Simulation summary

When a (10-10) slab of In2Bi (P6_3/mmc) (9.5-Å-thick slab) is calculated with GGA-PBE, the E_surf is 0.32 J/m2.
We ran SevenNet-l3i5+D3(BJ) (machine-learned potential) on the (001) surface of LiErO2 (I41/amd) (5.2 Å film) and found that its E_surf is 1.00 J/m2.
We ran RPBE on a (1 1 1) slab of body-centered cubic potassium (12.2-Å-thick slab) (remark: doubtful: it includes the strain energy of another functional's geometry) and found that its E_surf is 0.11 J/m2. In experiments on K (bcc, Im-3m), the mean surface energy is 0.149 J/m².
We ran r²SCAN on the (0001) surface of Ti2O3 (R-3c) (11.5 Å film) and found that its E_surf is 1.85 J/m2.